DFT results

AlPd2Y2 in P4/mbm, no. 127, neutral interstitial hydrogen atom, 30-atom host supercell; DFT-r2SCAN; density of states within about 0.4 eV of the Fermi energy: 0.564 states/eV per atom
As2In4NSb in R3m, no. 160, neutral vacant indium site (next to 3 As and 1 Sb), 32-atom host supercell; r²SCAN+SOC; density of states within about 0.4 eV of the Fermi energy: 0.278 states/eV per atom
InSb-IV in Cmcm, no. 63, indium-site silicon (site 1 of 2), substitution level 1/12; DFT-PBEsol; density of states within about 0.4 eV of the Fermi energy: 0.428 states/eV per atom
Rh3CuAl4 in Pmmm, Ni substituting for Cu, 1 in 4; DFT-PBEsol; density of states within about 0.4 eV of the Fermi energy: 0.384 states/eV per atom
MgRh3Ti2 in P4/mmm, no. 123, neutral vacant titanium site, 24-atom host supercell; DFT-HSE06; density of states within about 0.4 eV of the Fermi energy: 0.274 states/eV per atom
AgAu5 in P4/mmm, no. 123, silver-site magnesium, substitution level 1/4; r²SCAN+rVV10; density of states within about 0.4 eV of the Fermi energy: 0.277 states/eV per atom
MnNi3 in P6_3/mmc, no. 194, manganese-site cadmium, substitution level 1/6; OFR2; density of states within about 0.4 eV of the Fermi energy: 0.967 states/eV per atom; spin polarization near the Fermi level: -26.49 %; total magnetization of the cell: 27.96 μB; largest on-site spin moment: 3.494 μB
MgLaPt in P4/nmm, Au substituting for Pt, 1 in 8; DFT-HSE06; density of states within about 0.4 eV of the Fermi energy: 0.541 states/eV per atom
RuCo2CuAl4 in C2/m; DFT-r2SCAN; density of states within about 0.4 eV of the Fermi energy: 0.351 states/eV per atom
Au2Co8ScTi in P-4m2, no. 115; DFT-r2SCAN (remark: doubtful); density of states within about 0.4 eV of the Fermi energy: 0.880 states/eV per atom; spin polarization near the Fermi level: -55.21 %; largest on-site spin moment: 1.771 μB; enthalpy of mixing ΔH_mix from the F-43m end members TiCo4Au and ScCo4Au: -3.788 meV per atom
BCo2 in I4/mcm, no. 140, cobalt-site magnesium, substitution level 1/16; SOGGA11; density of states within about 0.4 eV of the Fermi energy: 1.086 states/eV per atom; spin polarization near the Fermi level: -35.48 %; total magnetization of the cell: 10.54 μB; largest on-site spin moment: 1.111 μB
GdSn3 in P4/mmm, no. 123, gadolinium-site strontium, substitution level 1/8; DFT-PBEsol; density of states within about 0.4 eV of the Fermi energy: 0.814 states/eV per atom; spin polarization near the Fermi level: -5.74 %; total magnetization of the cell: 6.864 μB; largest on-site spin moment: 6.967 μB
AlCoNbRu in P4mm, no. 99; DFT-r2SCAN (remark: not the ground state); density of states within about 0.4 eV of the Fermi energy: 0.457 states/eV per atom; spin polarization near the Fermi level: 37.14 %; largest on-site spin moment: 1.709 μB
HfNi2Rh in P4/mmm, no. 123, neutral vacant rhodium site, 32-atom host supercell; optPBE-vdW; density of states within about 0.4 eV of the Fermi energy: 0.830 states/eV per atom; spin polarization near the Fermi level: -7.87 %; total magnetization of the cell: 1.603 μB; largest on-site spin moment: 0.101 μB
Al4Ca2Pd5Pt in Cmmm, no. 65; DFT-r2SCAN (remark: doubtful); density of states within about 0.4 eV of the Fermi energy: 0.259 states/eV per atom
PtSe8Sn2Ti in P1, no. 1, neutral vacant selenium site (site 7 of 8), 24-atom host supercell; DFT-HSE06; density of states within about 0.4 eV of the Fermi energy: 0.204 states/eV per atom